RbB2F7 [Cm, #8] by r2SCAN+rVV10 => formation enthalpy -3.15 eV atom⁻¹
TiSiN2F [R3m, #160] by r2SCAN+rVV10, for the best-conducting or the mean polarisation => energy of the lowest-lying plasmon mode for the most conducting or the mean polarization 1.70 eV
V-Ga-Al compound VGaAl2 [I-4m2, #119] by r²SCAN => theoretical bandgap 0.00 eV
Sr2Sb [I4/mmm] by r²SCAN => magnetization M 0.00 μB/atom